{"compound": "MgZn2O3", "space_group": "No. 156", "system": "+3% biaxial (0001) strain at constant perpendicular cell length", "method": "PBE", "mean distance to the nearest neighbour [Å]": 2.038, "shortest distance from Mg to its first shell of neighbours [Å]": 2.033, "longest distance from Mg to its first shell of neighbours [Å]": 2.036}
{"compound": "K3TaO8", "space_group": "No. 121", "system": "(001)-plane biaxial strain: -0.75%", "method": "r2SCAN+D3(BJ)-ATM", "lowest optical phonon at the zone centre (negative if imaginary) [cm⁻¹]": 45.97, "mean electronic relative permittivity": 2.642, "long-wavelength refractive index (mean over directions)": 1.625, "birefringence (extraordinary less ordinary index)": 0.023}
{"compound": "ordered InAs0.5Sb0.5", "space_group": "No. 160", "method": "PBEsol", "formation energy [eV/atom]": -0.1}
{"compound": "ordered Sn0.0625Ge0.0625Si0.875", "space_group": "No. 111", "method": "GFN1-xTB (tight binding)", "remark": "doubtful: the gap is so narrow that the bands may be crossed or inverted", "calculated smallest direct gap [eV]": 0.058}
{"compound": "LuFe2O4", "space_group": "No. 12", "method": "PW91", "largest spin moment on one atom [μB]": 3.633}
{"compound": "Ni2Tl3O4", "space_group": "No. 70", "method": "r2SCAN", "net magnetic moment [μB/atom]": 0.1}
{"compound": "gray tin (tin)", "system": "under uniaxial strain of -1.6% in the [001] direction", "method": "GFN1-xTB (tight binding)", "lowest optical phonon at the zone centre (negative if imaginary) [cm⁻¹]": 213.0}
{"compound": "Ba3ZrTi2O9", "space_group": "No. 25", "system": "under uniaxial strain of -1.6% in the [010] direction", "method": "PET-OMat-S (machine-learned potential)", "energy relative to the unstrained cell [meV/atom]": 2.459, "uniaxial stress, positive in tension [GPa]": -3.419}